Calculated properties

At the r2SCAN+rVV10 level, RhPt2Bi2Te2 (No. 160) shows a theoretical band gap of 0.00 eV.
At the DFT-PBEsol level, NaDyPb2 (P4/mmm) shows an average linear CTE at 300 K from full quasi-harmonic PBEsol calculations of 29.5 ×10⁻⁶ K⁻¹, a PBEsol percentage of the other modes' thermal expansion cancelled at 300 K by phonons that stiffen on expansion of 0.0 % and an isentropic temperature-pressure coefficient (PBEsol, 300 K) of 14.6 K/GPa.